Li2Al2SSe3 (C2) by mTASK → effective mass of electrons 0.42 mₑ
TaMoSe2Te2 (P3m1), under biaxial strain of +1.6% in the (0001) plane by r2SCAN meta-GGA → computed band-gap energy 0.00 eV
HfZrSe2Te2 (Cm), under biaxial strain of +3% in the (100) plane by r2SCAN+D3(BJ) → strain-induced change in total energy 16.38 meV/atom, mean biaxial stress (tension positive) 3.079 GPa
Cd3Zn4Te7 (R3m) by SevenNet-l3i5 (machine-learned potential) → C44 13.46 GPa, VRH Poisson's ratio 0.323, speed of sound (longitudinal, polycrystalline) 3.296 km/s, vt (polycrystal) 1.686 km/s, Debye temperature ΘD from the average sound velocity 176.3 K